r2SCAN+U, for one domain at 0 K run on NaO3 in Imm2 finished: unsigned longitudinal piezoelectric modulus d in the c direction = 20.5 pC/N